Calculated properties

Formula; Space group; Case; Theory; Remark; Result
corundum (alumina); -; Y–Hf complex (YAl–HfAl), charge 0, spin 1/2, about C3 symmetry, nucleus: O with 4 Al at 1.86 to 1.99 Å, 3.42 Å from the atom with the most spin, mean of 3 alike; r²SCAN on HSE06 geometries; -; "electric quadrupole interaction constant eQV_zz/h of O-17 2.13 MHz; ∫(ρ↑ − ρ↓) dV over the atom's Voronoi cell 0.007 electrons"
HfO2; Pca21; interstitial O next to interstitial O, charge +1, spin 1/2, about C1 symmetry, nucleus: O with 1 O at 1.43 Å and 2 Hf at 2.07 to 2.11 Å, part of the defect, 2.54 Å from the atom with the most spin; r²SCAN on HSE06 geometries; "this charge is never the stable one; the electron may be partly the host's own"; "electric quadrupole interaction constant eQV_zz/h of O-17 -17.6 MHz; ∫(ρ↑ − ρ↓) dV over the atom's Voronoi cell 0.044 electrons"
HZO; Pc; Ga–C complex (GaHf–CO), polar orthorhombic phase, Hf and Zr in alternate (001) planes, charge 0, spin 1/2, on the O site with 2 Hf and 1 Zr at a mean 2.11 Å, about C1 symmetry, nucleus: O with 1 Ga at 1.95 Å and 2 Zr at 2.02 to 2.10 Å, 2.96 Å from the atom with the most spin; r²SCAN on HSE06 geometries; "this charge is never the stable one; the sign means little, as η is near 1"; electric quadrupole interaction constant eQV_zz/h of O-17 1.47 MHz
rutile titanium dioxide; P4₂/mnm; Mg–Mg complex (MgTi–MgTi), charge -1, spin 1/2, about C1 symmetry, nucleus: O with 3 Ti at 1.90 to 2.01 Å, 2.53 Å from the atom with the most spin; PBEsol on HSE06 geometries; "this charge is never the stable one; the sign means little, as η is near 1"; electric quadrupole interaction constant eQV_zz/h of O-17 1.12 MHz
monoclinic zirconia; -; substitutional Ni on the Zr site (NiZr), charge 0, spin 1, about C1 symmetry, nucleus: O with 1 Ni at 1.87 Å and 2 Zr at 2.06 to 2.14 Å, 1.87 Å from the atom with the most spin; r²SCAN on HSE06 geometries; a lower, rearranged state exists; "electric quadrupole interaction constant eQV_zz/h of O-17 -5.54 MHz; ∫(ρ↑ − ρ↓) dV over the atom's Voronoi cell -0.020 electrons"
cubic yttrium oxide; Ia3̄; Si–Ca complex (SiY–CaY), charge -1, spin 1/2, on the Y site with 6 O at a mean 2.28 Å and the Y site with 6 O at a mean 2.28 Å, about C1 symmetry, nucleus: O with 4 Y at 2.21 to 2.30 Å, 4.18 Å from the atom with the most spin; HSE06; "this charge is never the stable one; the sign means little, as η is near 1"; "electric quadrupole interaction constant eQV_zz/h of O-17 0.81 MHz; asymmetry parameter η 0.96"
hafnon (hafnium silicate); -; F–B complex (FO–BSi), charge +1, spin 1/2, about Cs symmetry, nucleus: O with 1 Si at 1.63 Å and 2 Hf at 2.09 to 2.34 Å, 2.85 Å from the atom with the most spin, mean of 2 alike; r²SCAN on HSE06 geometries; the sign means little, as η is near 1; electric quadrupole interaction constant eQV_zz/h of O-17 2.57 MHz
alpha-quartz SiO2; P3221; interstitial Ir, charge 0, spin 1/2, about C1 symmetry, nucleus: O with 2 Si at 1.61 to 1.62 Å, 3.37 Å from the atom with the most spin; r²SCAN on HSE06 geometries; -; "electric quadrupole interaction constant eQV_zz/h of O-17 -5.25 MHz; ∫(ρ↑ − ρ↓) dV over the atom's Voronoi cell 0.011 electrons"
beta-Ga2O3; C2/m; Hg on Ga's site, charge 0, spin 1/2, on the Ga site with 6 O at a mean 2.00 Å, about C1 symmetry, nucleus: O with 3 Ga at 1.87 to 2.10 Å and 1 Hg at 2.23 Å, 2.23 Å from the atom with the most spin; r²SCAN on HSE06 geometries; -; "electric quadrupole interaction constant eQV_zz/h of O-17 -2.31 MHz; ∫(ρ↑ − ρ↓) dV over the atom's Voronoi cell 0.140 electrons"